Within GGA-PBEsol, orthorhombic Ru2CoTi3Si3 in Amm2 is found to have a volume of 13.5 Å³/atom.
Within HSE, the (100) surface of SrNiSi3 in I4mm (6.2 Å film) is found to have a calculated band gap of 0.00 eV.
Within rev-vdW-DF2, the neutral Al vacancy (VAl) (site 2 of 3) in tetragonal Al5PtRh4 in P4/mmm (40-atom supercell, referenced to the pure elements) (remark: doubtful: it includes the strain energy of another functional's geometry) is found to have a formation energy of 1.67 eV.
Within DFT-LDA, YSi2 in P6/mmm is found to have a density of states within about 0.4 eV of the Fermi level of 0.534 states/eV per atom.
Within SCAN+rVV10, MgLaPtGe2 in I-4m2 is found to have a density of states within about 0.4 eV of the Fermi level of 0.246 states/eV per atom.
A Ge substitutional on B (GeB) in cubic AlB3N4 in P-43m (1/12 substitution) was studied in r²SCAN, where its lattice constant a equals 3.877 Å, its mean distance from the doped site to its 4 nearest neighbours equals 1.851 Å and its change in volume per atom equals 4.303 %.
Within PET-OMAD-S (machine-learned potential), trigonal Zr4CSb2As in P-3m1 (remark: without LO-TO splitting) is found to have a highest zone-center phonon frequency of 470 cm-1.
Within LAK, an Al substitutional on Sn (AlSn) in rhombohedral ZrSnCl6 in R-3 (1/4 substitution) (remark: doubtful: it includes the strain energy of another functional's geometry) is found to have a substitution energy of -0.20 eV.
The (1 0 0) face of orthorhombic Al4GaAsSb4 in Imm2 (8.6 Å slab) was studied in vdW-DF3-opt1 (remark: doubtful: it includes the strain energy of another functional's geometry), where its surface energy equals 0.69 J/m2.
A Br substitutional on Se (BrSe) (site 2 of 3) in triclinic In2ZnSSe3 in P1 (1/15 substitution) was studied in DFT-LDA (remark: doubtful: it includes the strain energy of another functional's geometry), where its substitution energy equals 0.40 eV.
The neutral Na vacancy (VNa) (site 1 of 2) in rhombohedral AgScNa2Cl6 in R3 (30 atoms per supercell) was studied in GGA-PBEsol, where its mean outward shift of the defect site's first shell of neighbours equals 0.030 Å and its largest shift of a host atom equals 0.328 Å.
Within HSE, a slab cut parallel to the (101) plane of Ag2AuMg3 (~9 Å thick ({310} of the parent cubic lattice), outermost Ag replaced by Cd) is found to have a density of states within about 0.2 eV of the Fermi level of 0.344 states/eV per atom.
Within optPBE-vdW, the neutral Cu vacancy (VCu) (next to 8 Au and 6 Cu) in tetragonal AlCu4Au5 in P4/mmm (40-atom supercell, referenced to the pure elements) (remark: doubtful: it includes the strain energy of another functional's geometry) is found to have a formation energy of 0.28 eV.
GeSi11C2 in Cm was studied in MS-PBEl, where its density of states within about 0.4 eV of the Fermi level equals 0.037 states/eV per atom.
A neutral Al interstitial (Al_i) in tetragonal Al4Pt3IrCa2 in P-4m2 (30 atoms per supercell) was studied in rev-vdW-DF2, where its density of states within about 0.4 eV of the Fermi level equals 0.419 states/eV per atom.
A Br substitutional on F (BrF) in elpasolite-type FeLiK2F6 (1/24 substitution) was studied in HSE, where its calculated widest gap near the Fermi level equals 4.227 eV, its calculated gap between filled and empty levels equals 4.227 eV, its net spin moment of the cell equals 20 μB and its largest spin moment on one atom equals 4.260 μB.
A Mo substitutional on Al (MoAl) in AlNb2C MAX phase (1/8 substitution) was studied in r²SCAN, where its density of states within about 0.4 eV of the Fermi level equals 0.414 states/eV per atom.
A Pd substitutional on Ge (PdGe) in chalcopyrite-type ZnGeP2 (1/8 substitution) was studied in r²SCAN, where its lattice constant a equals 5.461 Å, its lattice constant c equals 10.62 Å, its mean distance from the doped site to its 4 nearest neighbours equals 2.314 Å and its change in volume per atom equals -0.380 %.
SrEuAu2Zn4Ge2 in Amm2 was studied in GGA-PBEsol, where its formation energy equals -0.51 eV/atom.
Within WC, tetragonal Ga2PtRh2IrMn2 in P-4m2 is found to have a density of states within about 0.4 eV of the Fermi level of 0.401 states/eV per atom, a spin polarisation near the Fermi level of 33.11 % and a largest spin moment on one atom of 3.554 μB.
hcp Ag in P6_3/mmc was studied in SCAN, where its density of states within about 0.4 eV of the Fermi level equals 0.283 states/eV per atom.
Within DFT-LDA, hexagonal Ga2CuTi6 in P-62m is found to have a density of states within about 0.4 eV of the Fermi level of 1.203 states/eV per atom.
Within PET-OMat-S (machine-learned potential), a neutral Pt vacancy (site 4 of 5) in MoCrPt14 in P4/mmm (32-atom cell, from the pure elements) is found to have a formation energy of 1.16 eV.
Within MACE-MPA-0 (machine-learned potential), tetragonal Fe3Ti2Sc in P4/mmm is found to have a bulk modulus of 150 GPa.